First-principles data

Crystal	Symmetry	System	Method	Result
BrCl3PdTl2	Amm2, No. 38	-0.8% [001] uniaxial strain	DFT (r2SCAN)	d_max from Cl to its first coordination shell 2.332 Å; average transverse strain 0.241 %
Br2ClSi	C2/m, No. 12	pressure: 0.5 GPa	HSE06+D3	d_max from Cl to its first coordination shell 2.030 Å; relative volume change -7.563 %
chlorine azide (N3Cl)	Cmc21, No. 36	pressure: 2 GPa	HSE06+D3	d_max from Cl to its first coordination shell 1.716 Å; relative volume change -15.36 %
AsCl2F	Cm, No. 8	pressure: 6 GPa	rVV10	d_max from Cl to its first coordination shell 2.280 Å; relative volume change -20.91 %